Calculated properties

With r2SCAN with HSE06 band edges, we obtain for the Ni interstitial (Ni_i) in alpha-aluminium oxide (#167) a FWHM at room temperature of the luminescence from hole capture by a centre of charge +1 of 0.86 eV.